Calculated properties

NaAg2Cl3 (space group I4/mmm), I substituting for Cl (next to 5 Ag and 1 Na), 1 in 15 by HSE06 → substitution energy E_sub 0.55 eV
tetragonal Al₂La₃O₇ (space group I4/mmm, #139), In_Al, substitution level 1/8 by SevenNet-0 (machine-learned potential) → substitution energy E_sub 4.96 eV
orthorhombic Mg₃Sr₄ (space group Cmmm, #65), Li_Mg, substitution level 1/12 by HSE06 → substitution energy E_sub 0.09 eV
L12 MnPt3 (space group Pm-3m), Si substituting for Mn, 1 in 8 by r2SCAN → substitution energy E_sub 0.86 eV
rhombohedral AsCTi₂ (space group R3̄m, #166), Mn_Ti, substitution level 1/14 by MACE-MPA-0 (machine-learned potential) → substitution energy E_sub 1.66 eV
cubic BaP₃Zn₃ (space group Pm3̄n, #223), In_Zn, substitution level 1/12 by PBEsol → substitution energy E_sub 0.28 eV
tetragonal Ni₄Sb₄TiZr₂ (space group I4̄2m, #121), Bi_Sb (site 1 of 2), substitution level 1/12 by PET-OMat-S (machine-learned potential) → substitution energy E_sub 0.78 eV
orthorhombic aluminum titanate (Al₂TiO₅) (space group Cmc2₁, #36), Si_Al (site 1 of 2), substitution level 1/12 by r2SCAN+D3(BJ)-ATM → substitution energy E_sub 2.12 eV
monoclinic Cu₂HgS₂SiTe₂ (space group C2, #5), Pb_Cu, substitution level 1/8 by r2SCAN (remark: doubtful) → substitution energy E_sub 0.85 eV
tetragonal Al₄Cu₄La₃ (space group I4̄2m, #121), Zn_Cu, substitution level 1/12 by r2SCAN → substitution energy E_sub -0.16 eV
CdI2-type silicon disulfide, Te_S, substitution level 1/48 by HSE06+D3(BJ) → substitution energy E_sub 1.83 eV
Sn3Ge8Si3 (space group Cm), Ga substituting for Ge (site 5 of 8), 1 in 16 by BEEF-vdW (remark: doubtful: it includes the strain energy of another functional's geometry) → substitution energy E_sub -0.08 eV
orthorhombic BaCaSb₂Zn (space group Cmc2₁, #36), Bi_Sb (8-fold site), substitution level 1/12 by vdW-DF2 (remark: doubtful: it includes the strain energy of another functional's geometry) → substitution energy E_sub 0.38 eV
hexagonal AsPdZr (space group P6₃/mmc, #194), Y_Zr (site 1 of 2), substitution level 1/16 by r2SCAN+D3(BJ)-ATM → substitution energy E_sub -1.22 eV
monoclinic As₂MgPd₇Sb₂ (space group C2/m, #12), P_As, substitution level 1/8 by TM (remark: doubtful: it includes the strain energy of another functional's geometry) → substitution energy E_sub -0.18 eV
triclinic AlAsIn₄Sb₄ (space group P1, #1), Sn_In (site 4 of 4), substitution level 1/12 by PBEsol (remark: doubtful) → substitution energy E_sub 0.57 eV
orthorhombic Ca₃MgO₄ (space group Pmmm, #47), Li_Mg, substitution level 1/4 by r2SCAN → substitution energy E_sub 3.35 eV
γ-CuTi-type AgTi, Mn_Ti, substitution level 1/16 by HSE06 (remark: doubtful: the cells may be in different spin or electronic states, so their differences needn't come from the stated change) → substitution energy E_sub 0.69 eV
Ga4TeS3 (space group Cm), P substituting for S (site 1 of 3), 1 in 12 by vdW-DF3-opt1 (remark: doubtful: it includes the strain energy of another functional's geometry) → substitution energy E_sub 1.54 eV
6R-TaSe2 (space group R3m), Pt substituting for Ta (site 1 of 2), 1 in 8 by HSE06+D3(BJ) (remark: doubtful: it includes the strain energy of another functional's geometry) → substitution energy E_sub 2.13 eV
nine-layer rhombohedral barium ruthenate, Sr_Ba (site 2 of 2), substitution level 1/6 by SevenNet-0 (machine-learned potential) → substitution energy E_sub 0.26 eV
tetragonal Ag₃AuSc₂ (space group P4mm, #99), Mg_Sc (next to 9 Ag and 1 Au), substitution level 1/8 by HSE06 → substitution energy E_sub 0.78 eV
monoclinic Al₆HfMgN₈ (space group C2/m, #12), In_Al (site 1 of 3), substitution level 1/12 by PBEsol → substitution energy E_sub 4.48 eV
MgScNi4 (space group F-43m), Mn substituting for Ni, 1 in 16 by HSE06 (remark: doubtful: it includes the strain energy of another functional's geometry) → substitution energy E_sub -0.23 eV